DFT results

crystal; system; functional; remark; EB(O 1s) − ⟨EB(O 1s, defect-free film)⟩ [eV]
amorphous InGaZnO4 (cooled at 3 K/ps); "O atom (neighbours Ga at 1.96 Å (which has 5 O), Zn at 2.00 Å (4 O), In at 2.08 Å (4 O); 2.62 Å from the defect) at an O vacancy holding one H (charge +1; as H on metal; the missing O was bonded to 1 Ga and 2 Zn; nearest metals Ga at 1.5 Å, Zn at 2.0 Å, Zn at 2.6 Å, Ga at 2.9 Å and Ga at 2.9 Å)"; LAK ΔSCF on r2SCAN geometries; "not checked against measurements; a learned potential made the glass; includes a lasting rearrangement of the glass; without the cell's charged background, about 0.2 eV higher per unit of positive charge"; -0.53